## gaseous SnMe3(acac), name: (acetylacetonato)trimethyltin
ωB97X-D3(BJ) results
zero-point energy E$_{ZP}$: 6.038 eV

## gaseous OsI2⁻, quartet, anion of: osmium diiodide
ωB97X-D3(BJ) results
zero-point energy E$_{ZP}$: 0.029 eV

## gaseous SnCl(NH2)3⁻, doublet, anion of: triamidochlorotin
ωB97X-D3(BJ) results
zero-point energy E$_{ZP}$: 2.072 eV

## gaseous GaH2Me⁺, doublet, cation of: dihydrido(methyl)gallium
ωB97X-D3(BJ) results
zero-point energy E$_{ZP}$: 1.267 eV
highest harmonic frequency ω$_{max}$: 3264 cm⁻¹

## gaseous Zr(NMe2)2(OH), name: bis(dimethylamido)(hydroxo)zirconium
ωB97X-D3(BJ) results
zero-point energy E$_{ZP}$: 4.784 eV

## gaseous GaO(OH)⁺, doublet, cation of: hydroxooxogallium
ωB97X-D3(BJ) results
zero-point energy E$_{ZP}$: 0.407 eV

## gaseous IrCp(CO), name: carbonyl(cyclopentadienyl)iridium
ωB97X-D3(BJ) results
remark: a ground state's spin is unsure
zero-point energy E$_{ZP}$: 2.525 eV

## gaseous GaH3(C2H4)⁻, doublet, anion of: (ethylene)trihydridogallium
ωB97X-D3(BJ) results
zero-point energy E$_{ZP}$: 1.888 eV

## gaseous AsI2, name: arsenic diiodide
ωB97X-D3(BJ) results
zero-point energy E$_{ZP}$: 0.038 eV

## gaseous SbClBr⁻, triplet, anion of: bromochloroantimony
ωB97X-D3(BJ) results
remark: a ground state's spin is unsure
zero-point energy E$_{ZP}$: 0.028 eV

## gaseous tBuCl⁺, doublet, cation of: tert-butyl chloride
ωB97X-D3(BJ) results
remark: the ion is at best metastable
zero-point energy E$_{ZP}$: 3.275 eV

## gaseous SnCl4(PMe3)⁻, doublet, anion of: tetrachloro(trimethylphosphine)tin
ωB97X-D3(BJ) results
zero-point energy E$_{ZP}$: 3.255 eV